Calculations on ceria (CeO2) [Fm-3m] (+2.25% biaxial strain in the (001) plane) with mBJ yield a hole conductivity effective mass (directional harmonic mean) of 1.708 m_0.

Calculations on C4 Si3 Ti1 [P-4m2] ((001) biaxial strain, ε = +1%) with GFN1-xTB (tight binding) yield a hole conductivity effective mass (directional harmonic mean) of 1.300 m_0, an E(ε) − E(0) of 2.097 meV atom⁻¹ and an average of the two in-plane principal stresses (tension taken as positive) of 2.948 GPa.

With PBE+D3(BJ), we obtain for antifluorite K₂Se (remark: doubtful) a hole conductivity effective mass (directional harmonic mean) of 8.208 m_0.

Calculations on Al1 In1 N3 Sc1 [P3m1] with PBEsol yield a hole conductivity effective mass (directional harmonic mean) of 0.684 m_0, a Voigt–Reuss–Hill shear modulus of 127.2 GPa, an isotropic Young's modulus in the Voigt–Reuss–Hill (VRH) scheme of 318.4 GPa, a C11 of 405.1 GPa and a C12 of 134.3 GPa.